Simulation summary

Task: estimate the r2SCAN+U result for tetragonal NaMn$_{5}$Al$_{4}$Si$_{5}$O$_{20}$(AsO$_{4}$) in I-4c2 (remark: the magnetic order is undecided).
Answer: energy advantage of parallel spin alignment over the best alternative arrangement -2 meV per magnetic atom

Task: estimate the DFT (r2SCAN) result for CoNi2OsIr2Pt4 in P4/mmm (remark: the magnetic order is undecided).
Answer: energy advantage of parallel spin alignment over the best alternative arrangement -1 meV per magnetic atom

Q: What does r2SCAN+U+rVV10 give for triclinic copper chromate in P-1?
A: The energy advantage of parallel spin alignment over the best alternative arrangement is -18 meV per magnetic atom.

Q: What does DFT (r2SCAN) give for tetragonal CoNiBeSi in P4/nmm?
A: The energy advantage of parallel spin alignment over the best alternative arrangement is 28 meV per magnetic atom.

Q: What does DFT (r2SCAN) give for orthorhombic PdSbO$_{4}$ in Cmmm?
A: The energy advantage of parallel spin alignment over the best alternative arrangement is -18.1 meV per magnetic atom.

Task: estimate the DFT (r2SCAN) result for trigonal Ba$_{8}$Ru$_{7}$O$_{24}$ in P-3m1.
Answer: energy advantage of parallel spin alignment over the best alternative arrangement -97 meV per magnetic atom

Task: estimate the r2SCAN+U+rVV10 result for tetragonal KCu$_{3}$O$_{4}$ in P4/mmm.
Answer: energy advantage of parallel spin alignment over the best alternative arrangement -192.5 meV per magnetic atom

Task: estimate the r2SCAN+U result for rhombohedral NiMn$_{2}$TiO$_{6}$ in R-3.
Answer: energy advantage of parallel spin alignment over the best alternative arrangement -33 meV per magnetic atom

Q: What does DFT (r2SCAN) give for Ca2Zr3Ge4 in P41212 (remark: the magnetic order is undecided)?
A: The energy advantage of parallel spin alignment over the best alternative arrangement is 1 meV per magnetic atom.

Q: What does DFT (r2SCAN) give for CaPaSb₂ in #141?
A: The energy advantage of parallel spin alignment over the best alternative arrangement is 47 meV per magnetic atom.

Task: estimate the r2SCAN+U result for triclinic Ca$_{2}$Cu$_{6}$Pt$_{7}$AuO$_{24}$ in P-1 (remark: the magnetic order is undecided).
Answer: energy advantage of parallel spin alignment over the best alternative arrangement 0.0 meV per magnetic atom

Task: estimate the DFT (r2SCAN) result for monoclinic niobium dioxide in P2$_{1}$/c.
Answer: energy advantage of parallel spin alignment over the best alternative arrangement -34 meV per magnetic atom